{"compound": "C8H7NO2", "space_group": "No. 4", "method": "LDA", "remark": "doubtful: it includes the strain energy of another functional's geometry", "ΔEf [eV atom⁻¹]": -0.3}
{"compound": "RuIr4Ni5", "space_group": "No. 156", "method": "PET-OMat-S (machine-learned potential)", "Voigt–Reuss–Hill shear modulus [GPa]": 102.2, "E_VRH [GPa]": 270.1, "elastic stiffness coefficient c11 [GPa]": 436.1, "elastic stiffness coefficient c12 [GPa]": 181.7, "elastic stiffness coefficient c13 [GPa]": 161.1, "elastic stiffness coefficient c33 [GPa]": 390.2}
{"compound": "Sr2LuFeO6", "space_group": "Fm-3m", "system": "+1% biaxial strain in the (001) plane", "method": "MACE-MPA-0 (machine-learned potential)", "remark": "not the ground state", "energy relative to the unstrained structure [meV/atom]": 1.928, "direction-averaged in-plane stress σip (positive for tension) [GPa]": 2.296}
{"compound": "monoclinic WO3", "space_group": "No. 14", "system": "under biaxial strain of +0.5% in the (010) plane", "method": "DD-RSH-CAM+SOC", "calculated direct gap Eg,dir [eV]": 3.308, "observed": "unstrained WO3 (P21/c): smallest direct gap = 3.5 eV (direct optical gap, photoelectrochemical)"}